Pd2CuZn6 (space group P6/mmm) by r2SCAN -> density of states at the Fermi level 0.32 per eV per atom